DFT results

- SrAl2HfO6 in R32: DFT (PBE) (remark: doubtful) hole effective mass (harmonic mean over directions) 1.985 m₀
- Pb2ZrTiO6 in Pmm2: rVV10 (remark: doubtful) hole effective mass (harmonic mean over directions) 0.571 m₀
- Cs6OCl4 in R-3c: LAK (remark: doubtful) hole effective mass (harmonic mean over directions) 5.715 m₀
- AlGaSb2 in P-4m2: DFT (PBE) hole effective mass (harmonic mean over directions) 0.066 m₀